| Compound | Space group | Functional | Total (electronic + ionic) dielectric constant | experiment |
|---|---|---|---|---|
| Zn<sub>2</sub>GaAsO<sub>6</sub> | C2/c | DFT-r2SCAN | 12 | - |
| CaAl2S4 | Fddd | DFT-r2SCAN | 9 | - |
| perovskite LaZrO<sub>2</sub>N | - | DFT-r2SCAN | 68 | - |
| scheelite-type strontium molybdate | I4<sub>1</sub>/a | DFT-r2SCAN | 9 | static permittivity 9.49 (ceramic, microwave frequency) |
| Co(AsF<sub>3</sub>)<sub>2</sub>(AsF<sub>6</sub>)<sub>2</sub> | P2<sub>1</sub>/c | r2SCAN+U+rVV10 and HSE06 | 5 | - |
| KCuF3 | P4/mbm | r2SCAN and HSE06 | 7 | - |
| Zn<sub>2</sub>P<sub>2</sub>Se<sub>6</sub> (zinc phosphorus triselenide) | C2/m | r2SCAN and r2SCAN+rVV10 | 15 | - |
| MgZn2N2 | P-3m1 | DFT-r2SCAN | 32 | - |
| InRhO<sub>3</sub> perovskite | - | DFT-r2SCAN | 21 | - |
| CaC<sub>2</sub>O<sub>2</sub>N<sub>2</sub> (calcium cyanate) | R3c | DFT-r2SCAN | 10 | - |
| MgTi<sub>2</sub>O<sub>5</sub> (magnesium dititanate) | C2/c | DFT-r2SCAN | 34 | MgTi2O5 (pseudobrookite type, Cmcm): static permittivity 16 (ceramic, 293 K, at 1 MHz) |
| kesterite-type CZGS | - | DFT-r2SCAN | 10 | - |
| ZnC4O4·2H2O | C2/c | DFT-r2SCAN | 6 | - |
| Ba<sub>4</sub>InNbO<sub>8</sub> | Cmmm | DFT-r2SCAN | 26 | - |
| Sr4Ni3O9 | P321 | r2SCAN+U and HSE06 | 22 | - |
| K3Cu3As2 | R-3m | DFT-r2SCAN | 11 | - |